Calculated properties

Crystal; Space group; Case; Method; Remark; Density of states within about 0.4 eV of the Fermi energy [states/eV per atom]
Fe2Co3Ni3; Pmmm; platinum substituting for cobalt (next to 2 Co, 4 Fe and 6 Ni), 8.33% Pt-doped; GGA-PBEsol; doubtful: the average over energy may be far from the value at the Fermi level itself, and can even change the other way; 0.889
Ag2CuSn; Pmm2; gold substituting for copper, 25% Au-doped; DFT-LDA; -; 0.263